an O vacancy near the interface of monoclinic ZrO2(001) on amorphous SiO2 (1.8 Å into the monoclinic ZrO2 from interface 2, at a site bonded to 3 Zr) was studied in HISS (remark: one site in one model; one charge is only metastable; the same calculation in HSE06 missed its lab check), where its Et − EV (-1/-2, m-ZrO2) equals 6.10 eV.